DFT results

hydroxyl-terminated alpha-Al₂O₃(1-102) with 4.1 terminal and 4.1 bridging OH groups per square nanometer, surface Al atom (bonded to 5 O, and to Br of the adsorbate; 1.6 Å below the adsorbate-free surface's top heavy atom) beside reacted HBr (split into Br (on Al) and H (on O)), coverage 0.82 per nm²; PBEsol ΔSCF on r2SCAN+rVV10 geometries (remark: its lab check passed, but had no case like this; its calibration, in a metal, may not carry over; other products may be lower); core-level Al 2p3/2 binding energy (from the vacuum level of the adsorbate-free surface, calibrated to one measured line) 79.02 eV